First-principles data

compound & space group & theory & modulus of rigidity [GPa] & tensile modulus [GPa] \\
\hline
Au₆PdBa₁₂ & R-3, rhombohedral & DFT (r2SCAN) & 7 & 19 \\
BaSrCu4O4 & I-4m2 & r2SCAN+U & 26 & 70 \\